DFT results

When the (010) surface of TaWO4 in Cmmm (3.6 Å film) is calculated with PBEsol (remark: doubtful: it includes the strain energy of another functional's geometry), the surface energy γ is 1.46 J m-2.

We ran LAK on the (11-20) face of CdHgS2 in R3m (8.3 Å film) (remark: doubtful: it includes the strain energy of another functional's geometry) and found that its surface energy γ is 0.38 J m-2.

When the (110) face of D03 Fe3Ga in Fm-3m (4.0 Å film) is calculated with PBE (remark: doubtful: it includes the strain energy of another functional's geometry), the surface energy γ is 1.70 J m-2.

When the (100) face of Pt2GeSi in Pmma (7.3 Å film) is calculated with PBEsol, the surface energy γ is 0.85 J m-2.

When the (10-10) face of Zr2TiN3 in P-3m1 (10.9 Å film) is calculated with LDA (remark: doubtful: it includes the strain energy of another functional's geometry), the surface energy γ is 3.09 J m-2.

We ran r2SCAN+D3(BJ)-ATM on the (010) face of monoclinic YNbO4 (10.9 Å film) and found that its surface energy γ is 1.45 J m-2.

When the (11-20) face of NaKCl2 in R-3m (10.6 Å film) is calculated with LDA (remark: doubtful: it includes the strain energy of another functional's geometry), the surface energy γ is 0.35 J m-2.

We ran PET-OMAD-S (machine-learned potential) on the (100) face of Li2Sn5 in P4/mbm (5.1 Å film) and found that its surface energy γ is 0.44 J m-2.

When the (11-20) face of TiW2 in P-3m1 (4.4 Å film) is calculated with PBEsol, the surface energy γ is 2.95 J m-2.

We ran AM05 on the (110) face of VNiSi in F-43m (7.7 Å film) (remark: doubtful: it includes the strain energy of another functional's geometry) and found that its surface energy γ is 2.29 J m-2.

When the (100) face of Co2NiSi6 in I4/mmm (5.6 Å film) is calculated with PBEsol, the surface energy γ is 1.91 J m-2.

When the (010) face of Li2ZnGeO4 in C2/m (4.4 Å film) is calculated with PBE+D3 (remark: doubtful: it includes the strain energy of another functional's geometry), the surface energy γ is 1.80 J m-2.

We ran PBE on the (110) surface of LuNbO4 in I41/amd (7.6 Å film) (remark: doubtful: it includes the strain energy of another functional's geometry) and found that its surface energy γ is 0.79 J m-2.

When the (111) face of YSn3 in Pm-3m (8.0 Å film) is calculated with CHGNet 0.3.0 (machine-learned potential), the surface energy γ is 0.35 J m-2.

When the (110) face of tetragonal CuZr2 (4.5 Å film) is calculated with EAM (force field), the surface energy γ is 1.26 J m-2.

When the (11-20) face of O3-LiMoO2 (8.3 Å film) is calculated with LDA (remark: doubtful: it includes the strain energy of another functional's geometry), the surface energy γ is 2.09 J m-2.